Calculated properties

- rutile GeO2, carriers: electrons: PBEsol, with HSE06's band energies percentage of n-type resistivity due to acoustic-phonon scattering, rounded to the nearest 5% 5 %, n-type density-of-states effective mass from HSE06 bands 0.28 m₀
- KNbSe2 in P6_3/mmc: PBEsol, with HSE06's band energies percentage of n-type resistivity due to acoustic-phonon scattering, rounded to the nearest 5% 5 %, basal-plane electron mobility (tetragonal, trigonal or hexagonal crystal) 41 cm2/V·s
- CsLuO2 in P6_3/mmc, carriers: electrons: PBEsol, with HSE06's band energies percentage of n-type resistivity due to acoustic-phonon scattering, rounded to the nearest 5% 5 %, n-type density-of-states effective mass from HSE06 bands 1.14 m₀